DFT results

Ir (iridium) [Fm-3m], randomly distributed substitutional V on Ir sites, 2.9 per 100 lattice sites, atoms at rest, averaged over directions
functional: r2SCAN + Kubo-Greenwood on PBEsol geometries
remark: spin-orbit coupling, which is left out, would probably raise it
residual (zero-temperature) resistivity: 6.9 μΩ cm
specific residual resistivity of the defects ρ_0/c: 2.4 μΩ cm per % of sites

Al3Sc (scandium trialuminide) [Pm-3m], randomly distributed substitutional Cl on Al sites, 5.8 per 100 lattice sites, or 8% of the Al sites, atoms at rest, averaged over directions
functional: r2SCAN + Kubo-Greenwood on PBEsol geometries
remark: many defects may have changed form on relaxing
residual (zero-temperature) resistivity: 103 μΩ cm
specific residual resistivity of the defects ρ_0/c: 18 μΩ cm per % of sites

NiAl (nickel monoaluminide) [Pm-3m], randomly distributed substitutional Sb on Al sites, 11.8 per 100 lattice sites, or 24% of the Al sites, atoms at rest, averaged over directions
functional: r2SCAN + Kubo-Greenwood on PBEsol geometries
remark: a cell changed shape, which a film might not allow
residual (zero-temperature) resistivity: 32.8 μΩ cm
specific residual resistivity of the defects ρ_0/c: 2.8 μΩ cm per % of sites

Ni3Al (trinickel aluminide) [Pm-3m], random distribution of nickel vacancies, 2.9 per 100 lattice sites, or 4% of the Ni sites, begun with parallel moments, atoms at rest, averaged over directions, two spin channels in parallel
functional: PBEsol + Kubo-Greenwood
remark: the extrapolation to zero broadening is over 20% unsure; spin mixing could raise it; spin-orbit coupling, which is left out, would probably raise it; any ferromagnetism of this host is weak, and may not be real
residual (zero-temperature) resistivity: 23.4 μΩ cm
specific residual resistivity of the defects ρ_0/c: 8.1 μΩ cm per % of sites

Mo (molybdenum) [Im-3m], randomly distributed substitutional Sn on Mo sites, 12.0 per 100 lattice sites, atoms at rest, averaged over directions
functional: LDA + Kubo-Greenwood on PBEsol geometries
residual (zero-temperature) resistivity: 96.9 μΩ cm
specific residual resistivity of the defects ρ_0/c: 8.1 μΩ cm per % of sites

RuAl (ruthenium monoaluminide) [Pm-3m], randomly distributed substitutional P on Al sites, 11.8 per 100 lattice sites, or 24% of the Al sites, atoms at rest, averaged over directions
functional: r2SCAN + Kubo-Greenwood on PBEsol geometries
residual (zero-temperature) resistivity: 19.0 μΩ cm
specific residual resistivity of the defects ρ_0/c: 1.6 μΩ cm per % of sites

Ta (elemental tantalum) [Im-3m], randomly distributed substitutional Sb on Ta sites, 3.0 per 100 lattice sites, atoms at rest, averaged over directions
functional: PBEsol + Kubo-Greenwood
residual (zero-temperature) resistivity: 20.1 μΩ cm
specific residual resistivity of the defects ρ_0/c: 6.7 μΩ cm per % of sites

CuAl2 (copper dialuminide) [I4/mcm], randomly distributed substitutional Pt on Cu sites, 2.9 per 100 lattice sites, or 9% of the Cu sites, atoms at rest, averaged over directions
functional: PBEsol + Kubo-Greenwood
residual (zero-temperature) resistivity: 5.6 μΩ cm
specific residual resistivity of the defects ρ_0/c: 2.0 μΩ cm per % of sites

LaSi2 [I41/amd], randomly placed Si atoms on La sites, 6.2 per 100 lattice sites, or 19% of the La sites, atoms at rest, averaged over directions
functional: LDA + Kubo-Greenwood on PBEsol geometries
remark: many defects may have changed form on relaxing; not fully relaxed
residual (zero-temperature) resistivity: 63.4 μΩ cm
specific residual resistivity of the defects ρ_0/c: 10 μΩ cm per % of sites

Ru (elemental ruthenium) [P6_3/mmc], randomly distributed substitutional F on Ru sites, 3.1 per 100 lattice sites, atoms at rest, averaged over directions
functional: LDA + Kubo-Greenwood on PBEsol geometries
remark: many defects may have changed form on relaxing
residual (zero-temperature) resistivity: 24.6 μΩ cm
specific residual resistivity of the defects ρ_0/c: 7.9 μΩ cm per % of sites

Cu2Al3 [P-3m1], antisite disorder, long-range order parameter 0.75, where 1 is ordered and 0 random, atoms at rest, averaged over directions
functional: r2SCAN + Kubo-Greenwood on PBEsol geometries
remark: not checked against measurements; a cell changed shape, which a film might not allow
residual (zero-temperature) resistivity: 40.2 μΩ cm